DFT results

B₂FeInO₆ [R-3], uniaxial ε_[11-20] = +2%, ε⊥ = 0
functional: DFT-HSE06
remark: not the ground state
largest local spin magnetic moment μ_spin: 4.250 Bohr magnetons
energy relative to the unstrained structure: 4.360 meV atom⁻¹
uniaxial stress (+ tensile, − compressive): 7.053 GPa

CPb₄Si₃ [P3m1]
functional: MS2
DOS within ~0.2 eV of EF: 0.236 states/eV per atom

BaAu2O4 [I41/a], +2.4% uniaxial strain along [001]
functional: PET-OMAD-S+D3(BJ) (machine-learned potential)
energy relative to the unstrained structure: 4.036 meV atom⁻¹
uniaxial stress (+ tensile, − compressive): 3.814 GPa

In₂MgSe₆Zn₂ [P1], -2% (100) biaxial strain
functional: AK13
calculated band gap Eg: 2.10 eV